DFT results

Na5GeP3 in P21/c, at 300 K; r2SCAN; frequency below which heat is carried in 100 nm grains (50%) 47 cm-1; frequency below which heat is carried in 100 nm grains (90%) 184 cm-1